formula  symmetry  case  method  remark  result
In2O5Pb3Se  P4/mmm, No. 123  -  mTASK  -  hole mass (harmonic mean over directions) 0.570 m_e
Pd3Zn  Pm-3m, No. 221  -1.5% isotropic strain within the (001) plane  LDA (VWN)  -  density of states within about 0.2 eV of the Fermi level 1.038 states/eV per atom; mean Fermi velocity 3.535 10⁵ m/s
TiV4W  F-43m, No. 216  (001)-plane biaxial strain: +2%, cell clamped out of plane  r2SCAN meta-GGA  without LO-TO splitting  highest zone-center phonon 359 cm-1
MnO3Pb2  Immm, No. 71  -  HSE06 hybrid DFT  not the ground state  lowest optical phonon at the zone centre (negative if imaginary) -116.9 cm⁻¹